Computed values

Within HSE06 on r²SCAN geometries, an In atom (neighbours O at 2.02, 2.05, 2.12 and 2.18 Å; nearest metal Ga at 3.11 Å; 2.12 Å from the defect) at an O vacancy (charge +1; the missing O was bonded to 3 In and 1 Ga; nearest metals In at 2.1 Å, In at 2.1 Å, Ga at 2.4 Å, In at 2.6 Å and In at 3.6 Å) in amorphous InGaO_x (In/Ga = 3/1) (remark: not checked against measurements; a learned potential made the glass; it may ionize in a larger cell; this method's Ga and In couplings were 30 to 70% too small in two measured radicals; the isotropic part lacks core polarization; this form is never the stable one in HSE06) is found to have an isotropic hyperfine parameter a for In-115 of 838 MHz, a ¹¹⁵In hyperfine coupling tensor principal component (smallest in magnitude) of 800 MHz, a principal ¹¹⁵In hyperfine coupling constant of intermediate magnitude of 803 MHz and a largest-magnitude principal value of the ¹¹⁵In hyperfine tensor of 910 MHz.